formula  space group  system  functional  computed E_g^dir [eV]
Y2GeSiO7  Cm  +0.75% strain applied along the [001] axis  HSE06@PBE  6.170